- Ru2TaAl (space group P4/mmm): r2SCAN meta-GGA λ at the reflectance dip 720 nm, reflectance at the dip 47 %